Q: What does PBE give for the (010) surface of TaNbWC3 in Imm2 (4.4 Å film)?
A: The surface energy γ is 1.44 J/m².